Computed values

Within PW91, CoAuCuIn (space group F-43m, No. 216) is found to have a density of states within about 0.2 eV of the Fermi energy of 0.666 states/eV per atom and an average Fermi velocity of 4.480 10⁵ m/s. Within vdW-DF-C09, Ni2Cu3 (space group Immm, No. 71) (remark: doubtful) is found to have a density of states within about 0.2 eV of the Fermi energy of 0.762 states/eV per atom. The (110) facet of CsCl-type SmCd (d_slab = 5.4 Å) was studied in DFT (PBEsol), where its density of states within about 0.2 eV of the Fermi energy equals 5.294 states/eV per atom, its spin polarization P close to the Fermi level equals 85.68 % and its maximum atom-resolved spin moment equals 5.621 Bohr magnetons. Within DFT (PBE), a slab model of the (001) surface of CuAsS (thickness ≈ 11 Å, Bi substituted for the outermost As) is found to have a density of states within about 0.2 eV of the Fermi energy of 0.382 states/eV per atom. A slab model of the (001) surface of Al (aluminum) (thickness ≈ 10 Å, Ni substituted for the outermost Al) was studied in rSCAN (remark: doubtful), where its density of states within about 0.2 eV of the Fermi energy equals 0.466 states/eV per atom. Within rSCAN, MnP-type platinum monogermanide is found to have a density of states within about 0.2 eV of the Fermi energy of 0.245 states/eV per atom. Within LDA (VWN), a sheet of HfTiS2Se2 (space group P2/m) (2 layers) is found to have a density of states within about 0.2 eV of the Fermi energy of 0.136 states/eV per atom. GdYSb2 (space group R-3m, No. 166) was studied in DFT (PBE) (remark: doubtful), where its density of states within about 0.2 eV of the Fermi energy equals 0.157 states/eV per atom and its spin polarization P close to the Fermi level equals 1.77 %.